| compound | symmetry | case | functional | result |
|---|---|---|---|---|
| ordered AlP0.5Sb0.5 | Fdd2 | I-42d atomic arrangement | M06-HF | calculated band gap 5.64 eV |
| NiAg8 | I4/mmm | +3% (001) biaxial strain, out-of-plane dimension fixed | EAM (force field) | energy relative to the unstrained cell 19.70 meV/atom; mean in-plane stress, positive in tension 5.840 GPa |
| Ta4BaC6 | P4/mmm | - | r²SCAN | formation energy 0.44 eV per atom |
| C5H4N2O2 | P2_1/m | - | r²SCAN+D3(BJ) | calculated smallest direct gap 3.125 eV |